Computed values

A missing boron atom next to a hydrogen interstitial defect in BN [F4̄3m, cubic] (charge -1, spin 1/2, about Cs symmetry, nucleus: B with 4 N at 1.53 to 1.58 Å, 1.53 Å from the atom with the most spin, mean of 2 alike) was studied in DD-PBE0 on HSE06 geometries, where its isotropic ¹¹B hyperfine coupling a equals -17.7 MHz, its axial ¹¹B hyperfine coupling b (A∥ = a + 2b) equals 2.90 MHz, its quadrupole coupling eQVzz/h of ¹¹B equals 0.39 MHz and its net spin on the atom (in its Voronoi cell) equals -0.005 electrons.